Calculations on CdPb4S5 (space group Immm) (constrained to the Pb4CdSe5 lattice) with PBEsol yield a calculated minimum direct energy gap of 0.836 eV.